Crystal, Space group, Theory, Result
tetragonal Ni₄V₅P₄, I4/m, r2SCAN, shear modulus 116 GPa; Young's modulus 297 GPa; Poisson ratio 0.28; density 6.74 g/cm³; hydrostatic bulk modulus 227 GPa; universal anisotropy index 0.05
tetragonal YLaAs, I4/mmm, r²SCAN+rVV10, "band centre from the Fermi level (filled shells, As 4s) -11.06 eV; electrons per atom (filled shells, As 4p) 3.8; band centre from the Fermi level (filled shells, As 4p) -3.14 eV"